We ran r²SCAN+rVV10 on CuSbTe₂ (space group C2/m) and found that its calculated direct gap E_g^dir is 0.42 eV.
We ran HSE06 on potassium magnesium platinum sulfide (K₄MgPtS₄) (space group Pccm) and found that its calculated direct gap E_g^dir is 2.22 eV, its calculated energy gap including spin-orbit interaction is 2.18 eV, its theoretical density is 3.11 g/cm^3 and its decomposition energy ΔE_d (compound minus competing phases) is 85 meV per atom.
We ran r²SCAN+U on potassium nickel fluoride (K₄Ni₃F₁₀) (space group I4/mmm) and found that its calculated direct gap E_g^dir is 5.16 eV.
When yttrium bismuth oxide (YBi₃O₆) (space group Ia3̄) is calculated with HSE06, the calculated direct gap E_g^dir is 3.67 eV, the theoretical density is 8.22 g/cm^3 and the decomposition energy ΔE_d (compound minus competing phases) is 113 meV per atom.
When LaBO3 (space group Cmcm) is calculated with HSE06, the calculated direct gap E_g^dir is 6.14 eV and the calculated energy gap including spin-orbit interaction is 6.14 eV.
We ran HSE06 on cesium sodium antimonide (CsNaSb) (space group C2/m) and found that its calculated direct gap E_g^dir is 0.63 eV and its calculated energy gap including spin-orbit interaction is 0.21 eV.
We ran r²SCAN0 on Ba₂Hg(BO₃)₂ (space group Pnnm) and found that its calculated direct gap E_g^dir is 5.33 eV, its theoretical density is 4.76 g/cm^3 and its decomposition energy ΔE_d (compound minus competing phases) is 39 meV per atom.
We ran HSE06 on sodium silver titanium selenide (NaAg₃Ti₂Se₆) (space group P31m) and found that its calculated direct gap E_g^dir is 1.25 eV.
We ran HSE06 on ThSnNSeI (space group Pmmn) and found that its calculated direct gap E_g^dir is 1.32 eV, its theoretical density is 6.55 g/cm^3 and its decomposition energy ΔE_d (compound minus competing phases) is 32 meV per atom.
When Ge₃Si₄H₂Se₃Cl₆ (space group P2₁/c) is calculated with r²SCAN+rVV10, the calculated direct gap E_g^dir is 1.15 eV.
When Ba3(AsO4)2 (space group R-3m) is calculated with HSE06, the calculated direct gap E_g^dir is 6.54 eV, the theoretical density is 5.55 g/cm^3 and the decomposition energy ΔE_d (compound minus competing phases) is -152 meV per atom. Experiment gives Ba3(AsO4)2 (R-3m) a density of 5.612 g/cm³ (trigonal).
We ran HSE06 on beryllium tungsten oxide (BeW₆O₁₂) (space group R3) and found that its calculated direct gap E_g^dir is 2.92 eV.
We ran HSE06 on Ga₂Al₂Hf₃Sn₂O₁₆ (space group C2/m) and found that its calculated direct gap E_g^dir is 4.79 eV and its calculated energy gap including spin-orbit interaction is 4.79 eV.
When Bi2OI4 (space group P-1) is calculated with HSE06, the calculated direct gap E_g^dir is 1.66 eV.
When cesium vanadium oxide (Cs₃VO₄) (space group Pmmn) is calculated with HSE06, the calculated direct gap E_g^dir is 5.35 eV and the calculated energy gap including spin-orbit interaction is 5.34 eV.
When CuB₃SeS₃ (space group C2/m) is calculated with HSE06, the calculated direct gap E_g^dir is 2.32 eV.
When Sc3Cu3Sb4 (space group I-43d) is calculated with HSE06, the calculated direct gap E_g^dir is 0.64 eV and the calculated energy gap including spin-orbit interaction is 0.45 eV.
We ran r2SCAN on Cs₈HgIn₁₀ intermetallic (space group P4/nnc) and found that its calculated direct gap E_g^dir is 0.28 eV.
We ran HSE06 on calcium tin oxide (Ca₂SnO₄) (space group Pbam) and found that its calculated direct gap E_g^dir is 4.61 eV, its theoretical density is 4.79 g/cm^3 and its decomposition energy ΔE_d (compound minus competing phases) is -24 meV per atom. Measurements on Ca2SnO4 (Pbam) find a band gap of 5.05 eV.
When yttrium tungsten nitride (Y₂WN₄) (space group Pnma) is calculated with HSE06, the calculated direct gap E_g^dir is 3.37 eV.
We ran HSE06 on ordered Cs₀.₅Rb₀.₅Al₃GeSb₂ (space group C2/c) and found that its calculated direct gap E_g^dir is 0.46 eV, its calculated energy gap including spin-orbit interaction is 0.37 eV, its theoretical density is 4.16 g/cm^3 and its decomposition energy ΔE_d (compound minus competing phases) is 83 meV per atom.
When AlGe₂Si₂As (space group P3m1) is calculated with HSE06, the calculated direct gap E_g^dir is 1.74 eV.
When CaGeN2 (space group I-42d) is calculated with HSE06, the calculated direct gap E_g^dir is 4.03 eV.
We ran HSE06 on barium hafnium telluride (BaHfTe₃) (space group Pnma) and found that its calculated direct gap E_g^dir is 0.35 eV.